Simulation summary

Within DFT (PBEsol), In₇Nb₂C (space group R-3m, no. 166) (wavelength: 633, thickness: 10) is found to have a volume-normalized absorption cross-section of a small spherical particle in water, averaged over λ = 400–700 nm of 7.0 μm² per μm³, a volume-normalized absorption cross-section of a small spherical particle in water, averaged over λ = 700–1350 nm of 1.7 μm² per μm³ and a mean interband contribution to Im ε between 800 and 2500 nm of 101.6.
Within r2SCAN meta-GGA, MoNiP8 (space group P-31c) is found to have a volume-normalized absorption cross-section of a small spherical particle in water, averaged over λ = 400–700 nm of 9.5 μm² per μm³.
Al₃Ga₂Sc (space group P4/mmm, no. 123) (wavelength: 633, thickness: 10) was studied in DFT (PBEsol), where its volume-normalized absorption cross-section of a small spherical particle in water, averaged over λ = 400–700 nm equals 7.5 μm² per μm³, its volume-normalized absorption cross-section of a small spherical particle in water, averaged over λ = 700–1350 nm equals 2.6 μm² per μm³ and its mean interband contribution to Im ε between 800 and 2500 nm equals 71.0.
Within DFT (PBEsol), BaPtBi (space group P63/mmc) (wavelength: 633, thickness: 10) is found to have a volume-normalized absorption cross-section of a small spherical particle in water, averaged over λ = 400–700 nm of 20.3 μm² per μm³, a volume-normalized absorption cross-section of a small spherical particle in water, averaged over λ = 700–1350 nm of 5.2 μm² per μm³ and a mean interband contribution to Im ε between 800 and 2500 nm of 15.8.
Within r2SCAN meta-GGA, B20 CoSi (space group P213) is found to have a volume-normalized absorption cross-section of a small spherical particle in water, averaged over λ = 400–700 nm of 11.0 μm² per μm³.
WNi4P16 (space group C2/c) (wavelength: 633, thickness: 10) was studied in r2SCAN meta-GGA, where its volume-normalized absorption cross-section of a small spherical particle in water, averaged over λ = 400–700 nm equals 9.1 μm² per μm³, its volume-normalized absorption cross-section of a small spherical particle in water, averaged over λ = 700–1350 nm equals 5.4 μm² per μm³ and its mean interband contribution to Im ε between 800 and 2500 nm equals 27.2.
Li19Nb3Ru2Te6 (space group P4mm) (wavelength: 633, thickness: 10) was studied in DFT (PBEsol), where its volume-normalized absorption cross-section of a small spherical particle in water, averaged over λ = 400–700 nm equals 17.8 μm² per μm³, its volume-normalized absorption cross-section of a small spherical particle in water, averaged over λ = 700–1350 nm equals 15.8 μm² per μm³ and its mean interband contribution to Im ε between 800 and 2500 nm equals 13.8.
Within r2SCAN meta-GGA, Ni₅Te₄ (space group Pmm2, no. 25) (wavelength: 633, thickness: 10) is found to have a volume-normalized absorption cross-section of a small spherical particle in water, averaged over λ = 400–700 nm of 26.4 μm² per μm³, a volume-normalized absorption cross-section of a small spherical particle in water, averaged over λ = 700–1350 nm of 6.4 μm² per μm³ and a mean interband contribution to Im ε between 800 and 2500 nm of 36.1.
Within DFT (PBEsol), AlGaPt (space group F-43m, no. 216) (wavelength: 633, thickness: 10) is found to have a volume-normalized absorption cross-section of a small spherical particle in water, averaged over λ = 400–700 nm of 34.6 μm² per μm³, a volume-normalized absorption cross-section of a small spherical particle in water, averaged over λ = 700–1350 nm of 1.6 μm² per μm³ and a mean interband contribution to Im ε between 800 and 2500 nm of 21.8.
Li25Lu6Ir5 (space group P4/mmm) (wavelength: 633, thickness: 10) was studied in r2SCAN meta-GGA, where its volume-normalized absorption cross-section of a small spherical particle in water, averaged over λ = 400–700 nm equals 55.7 μm² per μm³, its volume-normalized absorption cross-section of a small spherical particle in water, averaged over λ = 700–1350 nm equals 4.1 μm² per μm³ and its mean interband contribution to Im ε between 800 and 2500 nm equals 17.1.
Within DFT (PBEsol), Ru₂Ba₂Ge (space group Immm, no. 71) (wavelength: 633, thickness: 10) is found to have a volume-normalized absorption cross-section of a small spherical particle in water, averaged over λ = 400–700 nm of 15.2 μm² per μm³, a volume-normalized absorption cross-section of a small spherical particle in water, averaged over λ = 700–1350 nm of 4.3 μm² per μm³ and a mean interband contribution to Im ε between 800 and 2500 nm of 35.1.
Within DFT (PBEsol), Zr₂MgS₄ (space group P2/m, no. 10) (wavelength: 633, thickness: 10) is found to have a volume-normalized absorption cross-section of a small spherical particle in water, averaged over λ = 400–700 nm of 14.4 μm² per μm³, a volume-normalized absorption cross-section of a small spherical particle in water, averaged over λ = 700–1350 nm of 16.0 μm² per μm³ and a mean interband contribution to Im ε between 800 and 2500 nm of 4.5.